Simulation summary

Within r2SCAN+rVV10, SnMg2S2Cl4 (space group P-3m1, no. 164) is found to have a ρ of 3.05 g cm⁻³, a ΔE vs. competing phases of 2 meV/atom and a cohesive energy of 3.71 eV/atom.

TiNiCu2O4 (space group C2/c, no. 15) was studied in r2SCAN+U, where its ρ equals 5.52 g cm⁻³ and its ΔE vs. competing phases equals 4 meV/atom. Measurements on TiNiCu2O4 (CuFeO2 type, R-3m) find a density of 5.48 g/cm³ (X-ray density).

Within r2SCAN meta-GGA, Ta3Sr4O10 (space group I4/mmm, no. 139) is found to have a ρ of 7.51 g cm⁻³, a ΔE vs. competing phases of 77 meV/atom, a cohesive energy of 6.60 eV/atom and a D(EF) of 0.23 per eV per atom.

1T-PtS2 was studied in r2SCAN+rVV10, where its ρ equals 7.68 g cm⁻³, its ΔE vs. competing phases equals -100 meV/atom and its cohesive energy equals 4.51 eV/atom. Experimentally, it has a density of 7.85 g/cm³ (300 K) and a cohesive energy of 4.25 eV per atom (heats of formation).

Within r2SCAN+rVV10, HgBaRbAs (space group F-43m, no. 216) is found to have a ρ of 6.30 g cm⁻³ and a cohesive energy of 2.45 eV/atom.

CuAlSi2N4 (space group Pc) was studied in r2SCAN+rVV10, where its ρ equals 4.28 g cm⁻³, its ΔE vs. competing phases equals 77 meV/atom and its cohesive energy equals 5.71 eV/atom.

Within r2SCAN meta-GGA, Li2ZnSeS (space group P3m1) is found to have a ρ of 3.54 g cm⁻³ and a cohesive energy of 3.24 eV/atom.

Within DFT (PBEsol), AlCu2Ca (space group Pna21, no. 33) is found to have a ρ of 4.67 g cm⁻³, a ΔE vs. competing phases of 9 meV/atom and a D(EF) of 0.33 per eV per atom.

weberite-type Ag2Te2O7 was studied in r2SCAN meta-GGA, where its ρ equals 6.87 g cm⁻³, its ΔE vs. competing phases equals 1 meV/atom, its cohesive energy equals 3.51 eV/atom and its D(EF) equals 0.09 per eV per atom.

SrKP (space group P4/nmm, no. 129) was studied in r2SCAN+rVV10, where its ρ equals 2.47 g cm⁻³, its ΔE vs. competing phases equals 60 meV/atom and its cohesive energy equals 3.01 eV/atom.

Within rev-vdW-DF2, PF3 (space group P63mc, no. 186) is found to have a ρ of 2.02 g cm⁻³ and a ΔE vs. competing phases of 9 meV/atom.

ZnBaSb2 (space group I4/mmm, no. 139) was studied in r2SCAN+rVV10, where its ρ equals 6.23 g cm⁻³, its ΔE vs. competing phases equals 7 meV/atom, its cohesive energy equals 3.12 eV/atom and its D(EF) equals 0.13 per eV per atom. In the lab, it shows a density of 6.12 g/cm³ (SrZnBi2 type, single crystal, X-ray density, X-ray diffraction).

CrLu2SbO7 (space group Imma, no. 74) was studied in r2SCAN+U, where its ρ equals 8.22 g cm⁻³ and its ΔE vs. competing phases equals 0 meV/atom.

Within r2SCAN meta-GGA, Ba6Gd2Os3O18 (space group C2/m) is found to have a ρ of 7.73 g cm⁻³, a cohesive energy of 5.84 eV/atom and a D(EF) of 0.214 per eV per atom.

Ti3Nb2CN4 (space group P-3m1) was studied in r2SCAN meta-GGA, where its ρ equals 6.57 g cm⁻³, its ΔE vs. competing phases equals 12 meV/atom, its cohesive energy equals 6.92 eV/atom and its D(EF) equals 0.31 per eV per atom.

Within r2SCAN meta-GGA, AlCaB3O7 (space group P3m1, no. 156) is found to have a ρ of 3.49 g cm⁻³, a ΔE vs. competing phases of 238 meV/atom and a cohesive energy of 6.40 eV/atom. Experiment gives AlCaB3O7 (johachidolite, Cmme) a density of 3.44 g/cm³ (calculated from X-ray cell).